[DFT-PBEsol] elpasolite FeNaCs2Cl6: net moment = 0.50 μB/atom
[DFT-HSE06] EuLaPo2 [P4/mmm, tetragonal]: net moment = 1.76 μB/atom
[DFT (LDA)] HgMn5S2Te4 [P3m1, trigonal] (remark: not the ground state): net moment = 2.04 μB/atom
[DFT-r2SCAN] Co-Pt-Ni compound CoPt4Ni [P4/mmm, tetragonal]: net moment = 0.72 μB/atom
[DFT-r2SCAN] MnO [R3m], on the lattice of CoO: net moment = 0.00 μB/atom
[PBE0] yttrium chromium fluoride YCrF6 [R-3, rhombohedral], -3% biaxial strain parallel to (0001): net moment = 0.38 μB/atom
[DFT-r2SCAN] RuCoPbO6 [P312], at 6 GPa: net moment = 0.33 μB/atom
[WC] calcium rhodium oxide CaRh2O6 [P-31m, trigonal]: net moment = 0.18 μB/atom